Calculated properties

Q: What does G0W0 with the Bethe-Salpeter equation (from r²SCAN) give for KBC$_2$O$_6$ in C2 (remark: estimated for the indirect exciton, with the direct one at 6.27 eV)?
A: The theoretical optical gap by G0W0 and the Bethe-Salpeter equation is 5.76 eV.

Q: What does G0W0 with the Bethe-Salpeter equation (from r²SCAN) give for C4H2O2N4Se9 in C2 (remark: estimated for the indirect exciton, with the direct one at 2.71 eV)?
A: The theoretical optical gap by G0W0 and the Bethe-Salpeter equation is 2.44 eV.